Computed values

compound & space group & case & method & remark & result \\
\hline
thermal atomic layer deposition of Mo$_5$Si$_3$ from Mo(C$_6$H$_6$)$_2$, followed by SiH$_4$ and then H$_2$, on the Si-terminated Mo$_5$Si$_3$(110) surface & - & doses: 10 Pa for 2 s then 100 Pa for 10 s then 100 Pa for 10 s, with 5 s purges & a mean-field microkinetic model on r2SCAN+rVV10//rev-vdW-DF2 (worse than guessing on published processes) & this model missed its lab check; the model has no sink for the precursor's carbon, so any that stays limits growth; no growth of Mo5Si3; that may be false, as this functional puts deposition too far uphill; the lack of growth may be false, as a ligand can't leave in the model & net Mo growth per cycle (100 °C) 0.00 atoms/nm²; net Si growth per cycle (100 °C) 0.00 atoms/nm²; net Mo growth per cycle (400 °C) 0.00 atoms/nm²; net Si growth per cycle (400 °C) 0.00 atoms/nm² \\
wurtzite CdS & P63mc & Sc on Cd's site & r2SCAN+rVV10 with HSE06 band edges & this method missed its lab check & highest stable charge 1 e; lowest stable charge 0.00 e \\
inward hopping of F at the Si termination of TaSi$_2$(10$\bar{1}$2) & - & 5 F adatoms per cell (4.9 per nm²), the least tightly bound one going from its lowest-energy adsorbed state to its lowest-energy absorbed state up to 2.15 Å deep, the rest staying on the surface & rev-vdW-DF2 + harmonic transition-state theory & not checked against measurements & log10 of the rate constant in s⁻¹ (200 °C) -27.0; log10 of the rate constant in s⁻¹ (300 °C) -20.2; log10 of the rate constant in s⁻¹ (400 °C) -15.4 \\
wurtzite AlN & P63mc & Sc on Al's site next to Ti on Al's site, charge -1, spin 1, about Cs symmetry, nucleus: Ti with 4 N at 2.03 to 2.22 Å, part of the defect and with the most spin & hybrid DFT (HSE06) & not checked against measurements & quadrupole coupling eQVzz/h of ⁴⁷Ti 15.7 MHz; field-gradient asymmetry η 0.55 \\
CHCC adspecies on the Al termination of NiAl(100) & - & - & RPBE//rev-vdW-DF2 & the same calculation in rev-vdW-DF2 missed its lab check & formation energy (against CH4(g) and H2(g)) 4.37 eV \\
gas-phase dissociative electron attachment e⁻ + Ru(NH2)(hfac)(CO)2 → Ru(NH2)(CO)2 + hfac⁻ & - & hfac: hexafluoroacetylacetonato & PBE0-D3(BJ)//ωB97X-D3(BJ) & not checked against measurements & thermochemical threshold energy at 0 K -0.45 eV \\
α-Al$_2$O$_3$ & R$\bar{3}$c & Al-site Pt (Pt$_\text{Al}$), most stable geometry for each charge state & DD-r2SCAN & not checked against measurements & relaxation volume (charge -1, Fermi level at the valence band top) 12.4 Å³; relaxation volume (charge -1, Fermi level at the conduction band bottom) 4.4 Å³ \\
clean RuO$_2$(110) & - & ordered monolayer of the sulfonic acid C6H6O3S (R-SO3H → RSO3* + H*, R = phenyl, H* on a surface anion) & BEEF-vdW on rev-vdW-DF2 geometries & not checked against measurements; r2SCAN+rVV10's magnetism here may be an artefact; a small difference, which magnifies errors; at one density or more, not every molecule is bonded to the surface; at one density or more, without spin, though the layer may be magnetic & reaction energy per added molecule (on going from 3.40 to 5.10 per nm², negative if favourable) 0.3 eV \\